First-principles data

[PBEsol] calcite-type zinc carbonate: harmonic average of the effective mass of holes over crystal directions = 1.658 mₑ, modulus of rigidity (Hill average) = 55.25 GPa, Young's modulus (Voigt–Reuss–Hill average) = 145.3 GPa, C11 = 257.9 GPa, C12 = 116.6 GPa, C13 = 81.99 GPa
[MS2] TiSiC2 [P3m1], +0.75% uniaxial strain along [11-20] (remark: doubtful: the k-points may have missed a band edge, or a crossing of bands): harmonic average of the effective mass of holes over crystal directions = 0.415 mₑ
[MS2] lanthanum scandate [P-6m2]: harmonic average of the effective mass of holes over crystal directions = 1.544 mₑ
[PBE+D4] Ga2AlPSb2 [I-4m2]: harmonic average of the effective mass of holes over crystal directions = 0.114 mₑ
[RPBE] InAlPAs [Pmm2]: harmonic average of the effective mass of holes over crystal directions = 0.166 mₑ
[PBEsol] ZnO [F-43m]: harmonic average of the effective mass of holes over crystal directions = 0.346 mₑ, modulus of rigidity (Hill average) = 38.84 GPa, Young's modulus (Voigt–Reuss–Hill average) = 107.1 GPa, C11 = 171.9 GPa, C12 = 134.4 GPa; vs measured: ZnO (P63mc): hole mass = 0.59 m_e (overall value), shear modulus = 45.6 GPa (polycrystal, 298 K, density 5700 kg/m3, read from graph), Young's modulus = 123 GPa
[LDA] MgZnTe2 [R3m]: harmonic average of the effective mass of holes over crystal directions = 0.251 mₑ
[PBEsol] silver hexachloroplatinate [Fm-3m]: harmonic average of the effective mass of holes over crystal directions = 1.587 mₑ
[PBE] ScGaN2 [R-3m] (remark: doubtful): harmonic average of the effective mass of holes over crystal directions = 0.638 mₑ
[SCAN] gallium phosphide, -1.2% equibiaxial strain in (001): harmonic average of the effective mass of holes over crystal directions = 0.221 mₑ, strain energy per atom = 2.606 meV atom⁻¹, mean in-plane stress (negative in compression) = -1.843 GPa; vs measured: unstrained GaP (sphalerite, F-43m): hole mass = 0.67 m_e
[r2SCAN] CaZn2P2 [P-3m1], -2% uniaxial strain along [0001]: harmonic average of the effective mass of holes over crystal directions = 0.248 mₑ, strain energy per atom = 2.768 meV atom⁻¹, axial stress under uniaxial loading (tensile positive) = -2.461 GPa
[r2SCAN] scheelite strontium tungstate (remark: doubtful): harmonic average of the effective mass of holes over crystal directions = 2.463 mₑ
[PBE] MgZnO2 [P-4m2], +1.6% biaxial strain in the (100) plane: harmonic average of the effective mass of holes over crystal directions = 0.793 mₑ, strain energy per atom = 3.940 meV atom⁻¹, mean in-plane stress (negative in compression) = 3.420 GPa
[GLLB-SC] wurtzite SiGe: harmonic average of the effective mass of holes over crystal directions = 0.190 mₑ
[RPBE] AlBN2 [P3m1]: harmonic average of the effective mass of holes over crystal directions = 0.792 mₑ
[PBEsol] KYS2 [R-3m]: harmonic average of the effective mass of holes over crystal directions = 0.539 mₑ, modulus of rigidity (Hill average) = 30.01 GPa, Young's modulus (Voigt–Reuss–Hill average) = 74.22 GPa, C11 = 96.46 GPa, C12 = 25.86 GPa
[LDA] greenockite (cadmium sulfide), P = 6 GPa: harmonic average of the effective mass of holes over crystal directions = 0.313 mₑ; vs measured: CdS (P63mc) at ambient pressure: hole mass = 0.8 m_e (300 K)
[PBEsol+D3(BJ)] indium phosphide, P = 8 GPa: harmonic average of the effective mass of holes over crystal directions = 0.181 mₑ; vs measured: InP (F-43m) at ambient pressure: hole mass = 0.6 m_e (300 K)
[PBE] GaAl2N3 [I4/mmm], -2.25% biaxial strain in the (100) plane (remark: doubtful): harmonic average of the effective mass of holes over crystal directions = 0.569 mₑ
[PBE] magnesium oxide, -1.2% equibiaxial strain in (111): harmonic average of the effective mass of holes over crystal directions = 0.857 mₑ, strain energy per atom = 3.411 meV atom⁻¹, mean in-plane stress (negative in compression) = -4.764 GPa
[rSCAN] B2PSb [P-4m2], P = 6 GPa: harmonic average of the effective mass of holes over crystal directions = 0.229 mₑ
[PBEsol] MgZnSe2 [R-3m] (remark: doubtful: the gap is so narrow that the bands may be inverted): harmonic average of the effective mass of holes over crystal directions = 0.528 mₑ
[GLLB-SC] cubic perovskite cesium calcium bromide (remark: doubtful): harmonic average of the effective mass of holes over crystal directions = 1.478 mₑ
[rev-vdW-DF2] Cs2Sb2Al2O7 [P-3m1] (remark: doubtful): harmonic average of the effective mass of holes over crystal directions = 5.736 mₑ
[WC] c-boron nitride: harmonic average of the effective mass of holes over crystal directions = 0.521 mₑ
[r²SCAN+D4] rock-salt sodium fluoride [Fm-3m], ε = -3% along [110], all other strain components zero: harmonic average of the effective mass of holes over crystal directions = 2.316 mₑ, strain energy per atom = 4.205 meV atom⁻¹, axial stress under uniaxial loading (tensile positive) = -3.526 GPa
[LDA] 3C-SiC [F-43m], +2.4% uniaxial strain along [110]: harmonic average of the effective mass of holes over crystal directions = 0.500 mₑ, strain energy per atom = 8.132 meV atom⁻¹, axial stress under uniaxial loading (tensile positive) = 10.57 GPa; vs measured: unstrained SiC (3C, F-43m): hole mass = 0.45 m_e
[LDA] CsAu [Pm-3m], +2.4% biaxial strain in the (110) plane: harmonic average of the effective mass of holes over crystal directions = 0.158 mₑ
[PBE+D3(BJ)] rock-salt BaTe [Fm-3m], +0.75% uniaxial strain along [110]: harmonic average of the effective mass of holes over crystal directions = 0.387 mₑ, strain energy per atom = 0.233 meV atom⁻¹, axial stress under uniaxial loading (tensile positive) = 0.254 GPa
[PBE] NaCl-type strontium selenide, ε = -2.4% along [110], all other strain components zero: harmonic average of the effective mass of holes over crystal directions = 0.414 mₑ
[PBEsol] Mg2STe [P-4m2]: harmonic average of the effective mass of holes over crystal directions = 0.578 mₑ, modulus of rigidity (Hill average) = 14.08 GPa, Young's modulus (Voigt–Reuss–Hill average) = 38.27 GPa, C11 = 71.49 GPa, C12 = 28.39 GPa
[PBEsol+D3(BJ)] CaMg2As2 [P-3m1]: harmonic average of the effective mass of holes over crystal directions = 0.244 mₑ